DFT results

Ni3Bi4 (C2/m), +2% biaxial strain in the (001) plane by SevenNet-l3i5 (machine-learned potential) → energy relative to the unstrained cell 4.281 meV/atom, mean in-plane stress, positive in tension 1.590 GPa
Pt3IrGe2Si2 (Pm), biaxial ε∥ = +1%, (001) plane by PET-MAD-S 1.6 (machine-learned potential) → energy relative to the unstrained cell 2.627 meV/atom, mean in-plane stress, positive in tension 2.508 GPa
Ag5Cl4Br (C2/m), biaxial ε∥ = -1.5%, (001) plane by MACE-MPA-0 (machine-learned potential) → energy relative to the unstrained cell 0.963 meV/atom, mean in-plane stress, positive in tension -0.456 GPa
Pd2GeSi (P2_1/m), biaxial ε∥ = +0.75%, (010) plane by SevenNet-l3i5 (machine-learned potential) → energy relative to the unstrained cell 0.451 meV/atom, mean in-plane stress, positive in tension 0.615 GPa
Ti3ZrO8 (C222), biaxial ε∥ = +0.8%, (010) plane by PET-MAD-S 1.6+D3(BJ) (machine-learned potential) → energy relative to the unstrained cell 1.336 meV/atom, mean in-plane stress, positive in tension 2.204 GPa
Zr3HfO8 (P-4m2), biaxial ε∥ = +1.6%, (001) plane by PBE → energy relative to the unstrained cell 9.284 meV/atom, mean in-plane stress, positive in tension 8.206 GPa
GaInP2 (P3m1), +4.5% shear deformation between [11-20] and [1-100] by GFN1-xTB (tight binding) → energy relative to the unstrained cell 5.022 meV/atom, shear stress 1.498 GPa
Pt6Mo2W (C2/m), -0.8% [001] uniaxial strain by EAM (force field) → energy relative to the unstrained cell 0.403 meV/atom, uniaxial stress, positive in tension -1.154 GPa
high quartz (SiO2), uniaxial strain ∥ [0001]: -2.25%, transverse dimensions constant by non-SCC DFTB (tight binding) → energy relative to the unstrained cell 4.460 meV/atom, uniaxial stress, positive in tension -4.903 GPa
MgZnTi2O6 (R3), +1% biaxial strain in the (0001) plane by rigid-ion Morse (force field) → energy relative to the unstrained cell 2.621 meV/atom, mean in-plane stress, positive in tension 3.958 GPa
FeI3O9 (P6_3), +1.6% [0001] uniaxial strain by SevenNet-0 (machine-learned potential) (remark: not the ground state) → energy relative to the unstrained cell 0.286 meV/atom, uniaxial stress, positive in tension 0.338 GPa
Pt3Pd3GeSi2 (P-62m), +3.6% biaxial strain in the (0001) plane, other dimensions held by PET-OMat-S (machine-learned potential) → energy relative to the unstrained cell 45.84 meV/atom, mean in-plane stress, positive in tension 11.82 GPa
NiCoO3 (R-3), biaxial ε∥ = -4.5%, (0001) plane by PBEsol (remark: doubtful) → energy relative to the unstrained cell 47.51 meV/atom
cubic LaAlO3 (Pm-3m), -1% biaxial strain in the (111) plane by PBE+D4 → energy relative to the unstrained cell 3.433 meV/atom, mean in-plane stress, positive in tension -4.838 GPa
NiSi2 (Fm-3m), +2.4% uniaxial strain along [001] by GFN1-xTB (tight binding) → energy relative to the unstrained cell -0.859 meV/atom, uniaxial stress, positive in tension -0.506 GPa
hexagonal CsMgCl3 (P63/mmc), +0.5% biaxial strain in the (0001) plane by PET-MAD-S 1.6+D3(BJ) (machine-learned potential) → energy relative to the unstrained cell 0.190 meV/atom, mean in-plane stress, positive in tension 0.217 GPa
HfC (P6_3mc), biaxial ε∥ = -0.5%, (0001) plane by PBE → energy relative to the unstrained cell 0.346 meV/atom, mean in-plane stress, positive in tension -0.702 GPa
MgCd2Zn3O6 (P3m1), +2% biaxial strain in the (0001) plane by MACE-MPA-0 (machine-learned potential) → energy relative to the unstrained cell 5.061 meV/atom, mean in-plane stress, positive in tension 2.874 GPa
Al3PAs2 (P3m1), +1% biaxial strain in the (0001) plane by PBEsol → energy relative to the unstrained cell 2.199 meV/atom, mean in-plane stress, positive in tension 1.623 GPa
SnSi2Ge3 (P3m1), -1% [1-100] uniaxial strain by MACE-MPA-0 (machine-learned potential) → energy relative to the unstrained cell 0.663 meV/atom, uniaxial stress, positive in tension -0.876 GPa
delta′-Ti2N (I41/amd), -1% biaxial strain in the (100) plane by GFN1-xTB (tight binding) → energy relative to the unstrained cell 0.920 meV/atom, mean in-plane stress, positive in tension -1.754 GPa
Cs2O (R-3m), +3% shear deformation between [0001] and [1-100] by PBE → energy relative to the unstrained cell 0.022 meV/atom, shear stress 0.006 GPa
Al2SeS (R3m), under biaxial strain of +2.4% in the (0001) plane, other dimensions fixed by PET-OMAD-S+D3(BJ) (machine-learned potential) → energy relative to the unstrained cell 9.616 meV/atom, mean in-plane stress, positive in tension 2.781 GPa
Mg2Zn3O5 (Imm2), +1% biaxial strain in the (001) plane by PBEsol → energy relative to the unstrained cell 0.640 meV/atom, mean in-plane stress, positive in tension 0.913 GPa
Ba2ZrTiO6 (P4/mmm), +3% uniaxial strain along [110], other dimensions held by PBEsol → energy relative to the unstrained cell 10.53 meV/atom, uniaxial stress, positive in tension 8.420 GPa
FeMnSr2O6 (P4/mmm), biaxial ε∥ = +1.5%, (001) plane by SevenNet-l3i5 (machine-learned potential) → energy relative to the unstrained cell 2.573 meV/atom, mean in-plane stress, positive in tension 2.314 GPa
InAlN2 (R3m), +0.8% uniaxial strain along [0001] by PET-OMAD-S (machine-learned potential) → energy relative to the unstrained cell 0.741 meV/atom, uniaxial stress, positive in tension 2.327 GPa
WSSe, sheet, +1.5% uniaxial strain along a shortest lattice vector by PET-OMat-S (machine-learned potential) → energy relative to the unstrained cell 2.438 meV/atom, uniaxial stress, positive in tension 1.669 N/m
Ni3CoSi8 (Pm-3m), biaxial ε∥ = -0.75%, (001) plane by MACE-MPA-0 (machine-learned potential) → energy relative to the unstrained cell 0.911 meV/atom, mean in-plane stress, positive in tension -1.476 GPa
Ti2SrBaO6 (P4/mmm), biaxial ε∥ = -1.5%, (001) plane by CHGNet 0.3.0+D3(BJ) (machine-learned potential) → energy relative to the unstrained cell 5.522 meV/atom, mean in-plane stress, positive in tension -4.922 GPa
Sc2InN3 (Immm), -3% uniaxial strain along [010] by PET-OMAD-S+D3(BJ) (machine-learned potential) → energy relative to the unstrained cell 10.83 meV/atom, uniaxial stress, positive in tension -10.66 GPa
CoIrGeSi (P2_1), -0.75% [100] uniaxial strain by PET-OMat-S (machine-learned potential) → energy relative to the unstrained cell 0.382 meV/atom, uniaxial stress, positive in tension -1.221 GPa